First-principles data

According to r2SCAN, Nd-substituted polar orthorhombic ZrO₂ with Nd on 12.5% of cation sites and 3.12% of the O sites vacant to compensate it (stress-free, one Zr₂₈Nd₄O₆₂ SQS, monodomain, 1 = long axis, 3 = polarization direction with fluorite as the nonpolar reference) (remark: not checked against measurements; the polar phase is strongly distorted) has a piezoelectric coefficient e33 of -0.01 C m⁻², a piezoelectric coefficient e31 of -0.23 C m⁻², a piezoelectric coefficient e32 of -0.63 C m⁻², a piezoelectric coefficient e15 of 0.16 C m⁻² and a piezoelectric coefficient e24 of 0.85 C m⁻².